crystal  space group  method  formation energy from the elements [eV atom⁻¹]
Na2LiPSe4  I-4  r2SCAN+rVV10  -0.89
Au8In2Al  Immm  r²SCAN  -0.18